First-principles data

| Crystal | Symmetry | Method | avg. NN distance at the Cu site (10 neighbors) [Å] |
|---|---|---|---|
| YCuGa | C2/m | r²SCAN | 2.879 |